First-principles data

Within rev-vdW-DF2, HCOOH* dissociating to CHOH* + O* on Ru(0001) at 1.3 chd/nm² (1.59 nm² cell, chd: 1,3-cyclohexadiene) (remark: this method missed its lab check on clean surfaces' barriers; the search may have missed a lower arrangement of the layer; the clean surface's cell may differ in width) is found to have a change in transition-state energy from the clean surface, with both energies relative to the gas of 0.12 eV.